[DFT (r2SCAN)] cubic Rh3Hf4B3 [Pm-3m, #221]: enthalpy of formation = -0.71 eV/atom
[r2SCAN+U] cubic Cr4Mn3CeO12 [Im-3, #204]: magnetic moment = 1.15 μB per atom
[r2SCAN+rVV10] orthorhombic VRb2Cl4 [Cmcm, #63]: magnetic moment = 0.00 μB per atom
[r2SCAN+rVV10, under hydrostatic pressure] triclinic Mo9Ba4S22 [P-1, #2]: bulk modulus from hydrostatic compression = 40 GPa